Formula  Space group  System  Method  Remark  Result
Be2PN3  Cmc21  Si on N's site, site 4a at 0 0.35 0.86, in the growth that favours it most  r2SCAN with HSE06 band edges  further charges may be stable  formation energy with Fermi level in mid gap 8.37 eV
AlOCl  Pmmn  (001) surface, ending in Cl over Al  r2SCAN+rVV10  -  outer atoms move out from slab middle (Cl) 0.00 Å
Magnéli phase V₇O₁₃  -  (001) slab, terminated by O over V₂O, O and O  DFT (r2SCAN)  -  work function 4.6 eV
AgSnF₅  C2/c  (10-2) slab, terminated by F over AgSnF₃, from the bulk band edges  DFT (r2SCAN)  -  electron affinity 4.9 eV